{"compound": "NiFe2", "space_group": "I4/mmm", "method": "PET-OMat-S (machine-learned potential)", "min. optical phonon freq. at Γ (imag. as negative) [cm⁻¹]": 151.4}
{"compound": "TiO2(B)", "space_group": "C2/m", "system": "(100) surface, 11.7 Å film", "method": "PBEsol", "EA [eV]": 4.7, "observed": "TiO2 (rutile, P42/mnm): electron affinity 4 eV (single crystal, vacuum-reduced n-type, derived using Au work function 4.9 eV, Au Schottky barrier height)"}